First-principles data

compound	case	method	remark	carbon 1s ionisation energy referred to the adsorbate-free surface's vacuum level after calibration against a single measured line [eV]
amorphous SiO₂ with 4.1 Si-CH₃ groups/nm²	C atom (in a molecule with no bond to the surface; bonded to 2 H, N and C; one of 4 alike) of intact adsorbed Hf(NEtMe)4, surface coverage 0.69 nm⁻²	r2SCAN ΔSCF on r2SCAN+rVV10 geometries	its lab check passed, but had no case like this; one small patch, and a learned potential made the glass	290.08